{"formula": "EuSbO4", "sg": "P21/c", "case": "(100) surface", "xc": "r2SCAN+rVV10", "γ_surf [J/m2]": 1.20}
{"formula": "SnNb2O6 (100) surface", "sg": "C2/c", "xc": "DFT-r2SCAN", "γ_surf [J/m2]": 0.43}
{"formula": "TaTc (100) surface", "sg": "Pm-3m", "xc": "DFT-r2SCAN", "γ_surf [J/m2]": 3.39}
{"formula": "TaNiGe (210) surface", "sg": "Pnma", "case": "non-spin-polarized", "xc": "DFT-r2SCAN", "γ_surf [J/m2]": 1.97}
{"formula": "Sr3Pd4As4", "sg": "Pmmm", "case": "(102) surface", "xc": "DFT-r2SCAN", "γ_surf [J/m2]": 0.87}
{"formula": "NbP (103) surface", "sg": "I41md", "xc": "DFT-PBEsol", "γ_surf [J/m2]": 2.47}
{"formula": "Rb6PdSi2 (10-11) surface", "sg": "R-3m", "xc": "DFT-r2SCAN", "remark": "perhaps lowered by a distortion", "γ_surf [J/m2]": 0.17}
{"formula": "In7TaSe20 (1-10) surface", "sg": "P1", "xc": "r2SCAN+rVV10", "γ_surf [J/m2]": 0.13}
{"formula": "Bi3TeS6", "sg": "P21/m", "case": "(100) surface", "xc": "DFT (LDA)", "γ_surf [J/m2]": 0.39}
{"formula": "RbKCO3 (001) surface", "sg": "P21/c", "xc": "DFT-r2SCAN", "remark": "perhaps lowered by a distortion", "γ_surf [J/m2]": 0.30}
{"formula": "ScCu (102) surface", "sg": "Pnma", "xc": "DFT-r2SCAN", "γ_surf [J/m2]": 1.42}
{"formula": "PrBi7Zr6O24", "sg": "P1", "case": "(1-14) surface", "xc": "DFT-r2SCAN", "γ_surf [J/m2]": 0.98}